Computed values

formula & symmetry & theory & result \\
\hline
hematophanite-type BrFe3O8Pb4 & - & r2SCAN+U & EFG tensor eigenvalue V_zz for Br 8.26 ×10²¹ V/m²; Br quadrupolar asymmetry parameter η_Q 0.00; Br quadrupolar coupling magnitude 61.7 MHz; highest zero-field quadrupole resonance frequency of the Br nuclei 30.8 MHz \\
Ba3CdRuO6 & R-3c & DFT-r2SCAN & EFG tensor eigenvalue V_zz for Ru 14.8 ×10²¹ V/m²; Ru quadrupolar asymmetry parameter η_Q 0.27; Ru quadrupolar coupling magnitude 165 MHz; highest zero-field quadrupole resonance frequency of the Ru nuclei 48.8 MHz; EFG tensor eigenvalue V_zz for O 5.17 ×10²¹ V/m²; O quadrupolar asymmetry parameter η_Q 0.89 \\
C21H13NOS2 & No. 2 & r2SCAN+rVV10 & EFG tensor eigenvalue V_zz for O 16.0 ×10²¹ V/m²; O quadrupolar asymmetry parameter η_Q 0.22; O quadrupolar coupling magnitude 9.92 MHz; highest zero-field quadrupole resonance frequency of the O nuclei 2.95 MHz; EFG tensor eigenvalue V_zz for N -6.91 ×10²¹ V/m²; N quadrupolar asymmetry parameter η_Q 0.45 \\
AmC2FO6Ra & No. 166 & DFT-r2SCAN & EFG tensor eigenvalue V_zz for F 1.56 ×10²¹ V/m²; F quadrupolar asymmetry parameter η_Q 0.24 \\
Ag2AlAu & No. 129 & DFT-r2SCAN & EFG tensor eigenvalue V_zz for Al -0.10 ×10²¹ V/m²; Al quadrupolar asymmetry parameter η_Q 0.00; Al quadrupolar coupling magnitude 0.368 MHz; highest zero-field quadrupole resonance frequency of the Al nuclei 0.110 MHz \\
Ba2F2Se & No. 70 & r2SCAN+rVV10 & EFG tensor eigenvalue V_zz for Ba 8.78 ×10²¹ V/m²; Ba quadrupolar asymmetry parameter η_Q 0.15; Ba quadrupolar coupling magnitude 50.1 MHz; highest zero-field quadrupole resonance frequency of the Ba nuclei 25.1 MHz; EFG tensor eigenvalue V_zz for Se -7.87 ×10²¹ V/m²; Se quadrupolar asymmetry parameter η_Q 0.28 \\
Ge3HoNi & No. 65 & DFT-r2SCAN & EFG tensor eigenvalue V_zz for Ni -3.37 ×10²¹ V/m²; Ni quadrupolar asymmetry parameter η_Q 0.12; Ni quadrupolar coupling magnitude 13.2 MHz; highest zero-field quadrupole resonance frequency of the Ni nuclei 6.61 MHz \\
Li3Pd4Sb & No. 139 & DFT-r2SCAN & EFG tensor eigenvalue V_zz for Pd -1.88 ×10²¹ V/m²; Pd quadrupolar asymmetry parameter η_Q 0.43; Pd quadrupolar coupling magnitude 30.1 MHz; highest zero-field quadrupole resonance frequency of the Pd nuclei 8.72 MHz; EFG tensor eigenvalue V_zz for Sb 5.37 ×10²¹ V/m²; Sb quadrupolar asymmetry parameter η_Q 0.00 \\
Co5InY12 & No. 71 & DFT-r2SCAN & EFG tensor eigenvalue V_zz for In 4.60 ×10²¹ V/m²; In quadrupolar asymmetry parameter η_Q 0.74; In quadrupolar coupling magnitude 85.9 MHz; highest zero-field quadrupole resonance frequency of the In nuclei 13.7 MHz \\
TiCoRuZn & P4mm & DFT-r2SCAN & EFG tensor eigenvalue V_zz for Ti 1.66 ×10²¹ V/m²; Ti quadrupolar asymmetry parameter η_Q 0.00; Ti quadrupolar coupling magnitude 9.93 MHz; highest zero-field quadrupole resonance frequency of the Ti nuclei 2.13 MHz; EFG tensor eigenvalue V_zz for Co -1.81 ×10²¹ V/m²; Co quadrupolar asymmetry parameter η_Q 0.00 \\
BiInMg2O6 & No. 146 & DFT-r2SCAN & EFG tensor eigenvalue V_zz for Bi 6.17 ×10²¹ V/m²; Bi quadrupolar asymmetry parameter η_Q 0.00; Bi quadrupolar coupling magnitude 62.9 MHz; highest zero-field quadrupole resonance frequency of the Bi nuclei 10.5 MHz; EFG tensor eigenvalue V_zz for In 5.92 ×10²¹ V/m²; In quadrupolar asymmetry parameter η_Q 0.00 \\
ScPdZn2 & Cmcm & DFT-r2SCAN & EFG tensor eigenvalue V_zz for Sc 2.95 ×10²¹ V/m²; Sc quadrupolar asymmetry parameter η_Q 0.68; Sc quadrupolar coupling magnitude 15.7 MHz; highest zero-field quadrupole resonance frequency of the Sc nuclei 3.20 MHz; EFG tensor eigenvalue V_zz for Pd 9.59 ×10²¹ V/m²; Pd quadrupolar asymmetry parameter η_Q 0.40 \\